formula, space group, case, expt., theory, remark, result
Be3Mg2CdSe6, C2, -, -, TM, -, mean atomic volume 21.4 A^3/atom
tetragonal BaCaTe2, P4/mmm, -, -, GGA-PBEsol, -, ΔH_f -1.64 eV atom⁻¹
rhombohedral BaPb2I6, R-3m, -, -, optB88-vdW, without LO-TO splitting, highest optical phonon frequency at Γ 136 cm⁻¹
ZrPd2Al, Immm, -, "ZrPd2Al (Heusler, Fm-3m): band gap 0 eV (a metal, no gap)", HSE, -, calculated E_g 0.00 eV
monoclinic In2Sc3N5, C2/m, -, -, GGA-PBEsol, -, bulk elastic modulus 198 GPa
cubic ZrAuCu4, F-43m, -, -, r2SCAN+rVV10, -, mean atomic volume 13.6 A^3/atom
rhombohedral GaAl3N4, R-3m, -2% (0001) biaxial strain, -, PET-MAD-S 1.6 (machine-learned potential), -, mean atomic volume 8.2 A^3/atom
trigonal V2Ru, P-3m1, -, -, r²SCAN, without LO-TO splitting, highest optical phonon frequency at Γ 291 cm⁻¹
tetragonal MgAg2TiS4, I-42m, -, -, vdW-DF2, -, electron band mass 1.33 mₑ
tetragonal ZrPd2Zn3, P4mm, at the lattice parameters of TiPd2Zn3, -, MACE-MPA-0 (machine-learned potential), without LO-TO splitting, highest optical phonon frequency at Γ 203 cm⁻¹
trigonal TiP2O6F2, P-3m1, -, -, HSE06+D3, doubtful: two programs disagree under rVV10, lattice parameter c 6.011 Å
Y2Al, I4/mcm, on the lattice of Y2Ga, -, TM, -, calculated E_g 0.00 eV